Simulation summary

At the PET-MAD, by classical dynamics at 300 K level, LaTaSi3 [P6_3/mmc, hexagonal] (temperature: 1600) shows a linear CTE at 300 K (MD, universal potential) of 9.4 ppm/°C.